Computed values

Formula & System & Functional & Remark & Effective correlation energy U (charge +1) [eV] \\
\hline
near-interface oxygen vacancy in a-Al2O3/a-SiO2 & at a depth of 3.0 Å in amorphous SiO2 from interface 2, 2-fold coordinated by Si & r2SCAN & one site in one model; not converged with the cell's size; the same calculation in HSE06 missed its lab check & -0.21 \\